Computed values

At the DFT (PBEsol) level, NiRuSi4 [R-3m, #166] (at 6 gigapascals) shows a lattice constant a of 3.817 Å, a lattice constant c of 19.27 Å, a density of 5.576 g/cm³, a mean distance to the nearest neighbour of 2.327 Å, a shortest distance from Ru to its first shell of neighbours of 2.384 Å and a longest distance from Ru to its first shell of neighbours of 2.428 Å.
According to DFT (PBEsol), LaBi2 [Cmce] has a lattice constant a of 6.552 Å, a lattice constant b of 6.451 Å, a lattice constant c of 18.05 Å, a density of 9.694 g/cm³ and a mean distance to the nearest neighbour of 3.193 Å.